Calculated properties

Calculations on a hydrogen–carbon defect pair (Hᵢ–Cᵢ) in c-silicon (net magnetization 0 μB (q = +1), 1 μB (q = 0)) with r2SCAN (remark: such barriers missed their lab check, and real ones can be far lower) yield a classical hole-capture energy barrier from the crossing of the configuration-coordinate curves, initial charge 0 of 0.05 eV.

With PBEsol on r2SCAN+rVV10 geometries, we obtain for 180° domain wall on (010) in ferroelectric orthorhombic Pca2_1 Hf₀.₅Zr₀.₅O₂ with Nd substituted for Hf at the wall (tetragonal distortion in antiphase across a Pbca-like boundary, polar layers not offset, cation planes alternating along the c axis, net charge -1, defect at nonpolar parent coordinates (0, 0, 0), 53 Å² of boundary per defect) (remark: not checked against measurements; uncorrected for its images' field, which can attract the wall) a defect–domain-wall binding energy (positive = attractive) of 0.061 eV and an energy difference between the two domains (absolute value) of 0.000 eV.

With rev-vdW-DF2, we obtain for HfBr₃ on the mixed hafnium/nitrogen-terminated HfN (100) surface a change in zero-point vibrational energy (ZPVE) upon adsorption of 0.02 eV, a q_Bader(ads) of -0.58 e, a Δφ on adsorption at 1.03 nm² per adsorbate of 0.73 eV and an ω_max of the adsorbate (harmonic) of 200 cm⁻¹.

With r2SCAN ΔSCF, we obtain for an O atom (of a hydroxyl; neighbours Zn at 2.09 Å (which has 4 O), In at 2.20 Å (5 O), In at 2.33 Å (6 O); H at 0.984 Å; 0.98 Å from the defect) at interstitial H (charge -1; as a hydroxyl; nearest metals Zn at 2.3 Å, Zn at 2.5 Å, In at 2.8 Å, In at 2.8 Å and Zn at 2.9 Å) in amorphous multicomponent oxide with In, Ga and Zn cations in a mole ratio of 3:1:2 (remark: a learned potential made the glass; it may ionize in a larger cell; metals trap two of the electrons, and in HSE06 such forms are almost never as stable as charge +1; without the cell's charged background, about 0.2 eV higher per unit of positive charge) an EB(O 1s) − ⟨EB(O 1s, defect-free film)⟩ of 1.95 eV.

With r2SCAN, we obtain for a Si dangling bond (backed by three C) near the interface of SiO2 on the polar faces of 4H-SiC (0.8 Å into the 4H-SiC from interface 1, the Si face, (0001), of 4H-SiC against SiO2, total charge 0, reaction: Si• + HF → Si-F + H) (remark: one path at one site in one model; the released atom ends up bonded, not free; not checked against measurements) an energy of the initial state with respect to the neutral dangling bond plus free HF of -0.42 eV, a final-state energy, EFS, with the bare neutral dangling bond and HF in the gas phase as the energy zero of -2.21 eV and an E(separated products) − E(separated reactants) of -0.06 eV.

Calculations on the reaction MoOF4 → MoF4* + O* at a full inhibitor layer of acetylacetone (enol) (bound by Hacac → C5H7O2* + ½ H2; 3.3 per nm²) on bare (110) face of molybdenum (supercell area of 1.54 nm²) with optB88-vdW//r2SCAN+rVV10 (remark: not checked against measurements; from a constrained structure, not a true saddle; the adsorbed precursor is ionized, so this holds only at about one per cell) yield an energy barrier with respect to the adsorbed state of 1.51 eV.

Calculations on the gas-phase reaction Si(CH3)3(OCH3) + cyclo[OSiH2OSiH2OSiH2OSiH2] → Si(CH3)3(OSiH2OSiH2OSiH2OSiH2OCH3) (second reactant: a molecular model of a siloxane ring of four Si; surface modeled: silica) with PBE0-D3(BJ)//ωB97X-D3(BJ) (remark: not checked against measurements) yield a ΔH‡(298 K) relative to separated reactants on the singlet surface of 96.0 kJ mol⁻¹.

Calculations on bis(cyclopentadienyl)cobalt adsorbed on a full inhibitor layer of bis(dimethylamino)dimethylsilane (bound by SiMe2(NMe2)2 + H* → SiC4H12N* + C2H7N; 2.1 per nm²), less one molecule per cell, on a-SiO₂ (4.1 OH/nm²) (supercell area of 1.45 nm²) with transition-state theory on HSE06-D3(BJ)//r2SCAN+rVV10 (remark: not checked against measurements; one patch of a glass that a learned potential made; the reference layer relaxed to a lower form; the slab has a lower form; with estimated vibrations) yield an Arrhenius activation energy Ea,des for desorption of the intact molecule, T = 250 °C of 0.64 eV, a common logarithm of k_des in s⁻¹ for the molecularly adsorbed species leaving intact at 150 °C of 8.5, a common logarithm of k_des in s⁻¹ for the molecularly adsorbed species leaving intact at 250 °C of 10.0 and a common logarithm of k_des in s⁻¹ for the molecularly adsorbed species leaving intact at 350 °C of 11.0.

With HISS, we obtain for defect complex V_O + 2 H near the heterointerface of an amorphous Al₂O₃ film on amorphous InGaZnO₄ (6.6 Å from interface 2 on the amorphous InGaZnO₄ side) (remark: one site in one model; shallow levels aren't counted; the passivant doesn't stay bonded at the defect; a nearby site is lower; a lower state of another sort isn't counted; includes a wider rearrangement of the stack) an equilibrium trap charge state with EF at Ev of a-InGaZnO₄ of 4 e and a q at EF = E_CBM of amorphous InGaZnO₄ of 2 e.

With rev-vdW-DF2//r2SCAN+rVV10, we obtain for pyridine adsorbed on fluorinated monoclinic HfO2(001), with 7.6 bridging F per nm² (not dissociated, surface concentration 0.95E14 cm-2) (remark: not checked against measurements; one of several forms of this termination; the surface is metastable, as it has a lower form) an adsorption energy, negative when adsorption is favourable of -1.41 eV.

Calculations on a Ta atom (bonded to 1 O at 1.97 Å and 5 N at 2.13 to 2.40 Å; in the electrode's outer plane) in a stack of amorphous SiO₂ sandwiched between TaN(001) electrodes with 4.0 additional O atoms/nm² with r2SCAN (remark: one small model of the interface) yield a ground-state atoms-in-molecules (AIM) charge on Ta of 2.29 e.

With HSE06 ΔSCF, we obtain for a Si atom (bonded to 4 O at 1.57 to 1.83 Å; 3.2 Å from the defect's centre; 1.8 Å into the amorphous SiO2 from the interface) at an O vacancy (charge +2; 0.5 Å into the monoclinic HfO2 from the interface) in a stack of layer of (001)-oriented m-HfO₂ with an amorphous SiO₂ underlayer (remark: atoms' shifts narrowly missed their lab check; one small model of the interface; atoms move off their sites; the frozen core made Si's shifts 12% too large in test molecules) a Si 2p core-level shift with respect to the mean binding energy in the interior of a-SiO₂ without the defect of 1.06 eV.

Calculations on the reaction Al* + 3 F* + 2 CH4(g) → Al vacancy + AlF(CH3)2(g) + 2 HF(g) at a top Al atom (originally bonded to 5 F) on non-crystalline AlF₃ (cell area 1.39 nm²) with RPBE//r2SCAN+rVV10 (remark: r2SCAN+rVV10 missed its lab check on which materials etch; one site of one small amorphous model) yield an overall reaction energy per atom removed of 5.97 eV.

With optB88-vdW//r2SCAN+rVV10, we obtain for the reaction Hf(NMe2)4 → Hf(NMe2)3* + NMe2* (Hf(NMe2)4 = tetrakis(dimethylamido)hafnium) on bare (110) face of tungsten (supercell area of 1.13 nm²) (remark: not checked against measurements) an E(adsorbed products) − E(separated reactants) of -3.58 eV.

With RPBE, we obtain for a single Cu atom adsorbed on Cu(110) (remark: the same calculation in r2SCAN+rVV10 missed its lab check on metal adatoms) an adatom adsorption energy, E_ads = E(slab+atom) − E(slab) − E(atom) of -2.754 eV.

Calculations on [MoO₄]2- + C₃H₄O₄ = [MoO₃(C₃H₂O₄)(H₂O)]2- (aqueous) (ligand, in any protonation state: malonate) with ωB97M-V/C-PCM//B3LYP-D4 with no outer waters (remark: not checked against measurements, and ωB97M-V/SMD's mean absolute error on binding constants is 8.1 log units) yield a log_10 K (25 °C) of 7.4.

With B2GP-PLYP-D3(BJ)//ωB97X-D3(BJ), we obtain for the gas-phase dissociative electron attachment e⁻ + Ti(OEt)4 → Ti(OEt)3⁻ + OEt (remark: not checked against measurements; a structure keeps a stray imaginary mode) a thermochemical threshold at 0 K of 4.18 eV.

With r2SCAN, we obtain for interstitial gold diffusion in tetragonal molybdenum disilicide (I4/mmm, #139) (remark: not checked against measurements) a migration barrier within the (001) plane of 1.48 eV and an upper bound on the barrier to 3D long-range migration, Em of 3.55 eV.

With transition-state theory on ωB97M-V//r2SCAN+rVV10, we obtain for the reaction C6H4N3* + H* → benzotriazole at a full inhibitor layer of benzotriazole (bound by benzotriazole + OH* → C6H4N3* + H2O; 3.6 per nm²) on amorphous Al2O3 with 7.2 OH per nm² (1.11 nm² cell) (remark: r2SCAN+rVV10 missed its lab check on layers' densities and losses; one patch of a glass that a learned potential made; other bonds change too; the slab has a lower form) a base-10 logarithm of the forward rate constant in s⁻¹ at 250 °C of 12.5, a log10(k_−1/s⁻¹) for the reverse step at 250 °C of 10.6, an Arrhenius activation energy of the gaseous product's desorption step, 250 °C of 1.67 eV and a log10 k_des (k_des in s⁻¹) for the gaseous product at 250 °C of 1.6.

With PBEsol ΔSCF on r2SCAN+rVV10 geometries, we obtain for a C atom (in C3H9AlN; bonded to 3 H and N; one of 3 alike) of reacted AlH3(NMe3) (split into C3H9AlN (on Ir) and 3 × H (on Ir)) on adsorbate-free Ir (111) facet (surface concentration Γ = 0.98 nm⁻²) (remark: not checked against measurements; other products may be lower; the hole is probably overscreened in this small cell; a charge-transfer final state, so the main line may lie higher) a core-level C 1s binding-energy shift (relative to C bonded to 3 H and N in gaseous AlH3(NMe3), after adding the adsorbate-free surface's work function) of 1.07 eV.

With optB88-vdW//rev-vdW-DF2, we obtain for the dissociation of SiCl₃OC(CH₃)(CHC(CH₃)(O))* into acac* and SiCl₃* on Si-terminated RhSi(011) (MnP structure, b < a < c setting) (acac: acetylacetonate) (remark: the same calculation in rev-vdW-DF2 missed its lab check) a TS energy vs. gas-phase reactant of -0.60 eV.

Calculations on the reaction CH2C(O)CHC(CH2)O* → CH2C(O)CHC(CH)O* + H* on Rh(111) precovered with 6.0 CO per nm² (1.01 nm² cell) with harmonic transition-state theory on r2SCAN+rVV10//rev-vdW-DF2 (remark: the same calculation in rev-vdW-DF2 missed its lab check on clean surfaces' barriers; the slab's lower magnetic state isn't used) yield a log10 kf(200 °C) in s⁻¹ of 1.8, a log10 kf(300 °C) in s⁻¹ of 3.8, a log10 kf(400 °C) in s⁻¹ of 5.2 and a log10 of the reverse rate coefficient in s⁻¹ per surface site at 300 °C, for unit coverages of the reacting species of 8.1.

Calculations on CO adsorbed on the Ru(0001) surface precovered with 5.9 × 10^14 N atoms/cm² (A = 1.02 nm²) with r2SCAN+rVV10//rev-vdW-DF2 (remark: the same calculation in rev-vdW-DF2 missed its lab check on clean surfaces) yield a surface binding energy of the adsorbate, Eb (negative if bound) of -2.11 eV and a weakening of adsorption relative to the clean surface (positive if weaker) of 0.11 eV.

With LDA, we obtain for vacancy-compensated Fe-doped Pca2₁ HfO₂, Fe on 6.25% of cation sites and vacancies on 1.56% of O sites (fully relaxed, one Hf₃₀Fe₂O₆₃ special quasirandom structure (SQS), single-domain, x_1 along the long axis and x_3 along P, with P referenced to fluorite) (remark: not checked against measurements) an elastic stiffness constant C11 of 381 GPa, an elastic stiffness constant C22 of 391 GPa, an elastic stiffness constant C33 of 389 GPa, an elastic stiffness constant C23 of 131 GPa, an elastic stiffness constant C13 of 117 GPa and an elastic stiffness constant C12 of 149 GPa.